## corundum (Al2O3), As_Al, q = -1, S = 1/2, approximately C3 symmetry
DD-PBE0 on HSE06 geometries results
net unpaired spin on all aluminum atoms combined: 0.02 electrons
net unpaired spin on all arsenic atoms combined: 0.66 electrons
net unpaired spin on all oxygen atoms combined: 0.33 electrons